Simulation summary

At the PBEsol level, MgNbCo4Ga2 (P4/mmm) (remark: doubtful: two programs disagree under PBEsol) shows an extinction coefficient at 589 nm of 2.962.
According to rev-vdW-DF2, PbS (Cmcm) (remark: doubtful) has an extinction coefficient at 589 nm of 1.204.
At the r²SCAN level, ordered Cd0.8Zn0.2S (I-4m2) (-2.4% biaxial strain in the (001) plane) (remark: doubtful) shows an extinction coefficient at 589 nm of 0.227.
At the r²SCAN level, Mg2Pb2S2TeSe (Pm) (remark: doubtful: two programs disagree under PBEsol) shows an extinction coefficient at 589 nm of 0.025.